{"compound": "ZrNiAl-type LaPdSn", "system": "r2SCAN structure", "method": "r2SCAN", "a-axis ρ₀λ figure of merit in the constant-mean-free-path approximation [×10⁻¹⁶ Ω m²]": 76.0, "product of bulk resistivity and electron mean free path for current along c, with constant mean free path [×10⁻¹⁶ Ω m²]": 25.6, "ρλ product (constant mean free path, from the direction-averaged conductivity) [×10⁻¹⁶ Ω m²]": 45.9}
{"compound": "Hf6CoBi2", "space_group": "P-62m, #189", "system": "r2SCAN structure", "method": "LAK", "a-axis ρ₀λ figure of merit in the constant-mean-free-path approximation [×10⁻¹⁶ Ω m²]": 73.3, "product of bulk resistivity and electron mean free path for current along c, with constant mean free path [×10⁻¹⁶ Ω m²]": 7.43, "ρλ product (constant mean free path, from the direction-averaged conductivity) [×10⁻¹⁶ Ω m²]": 18.5}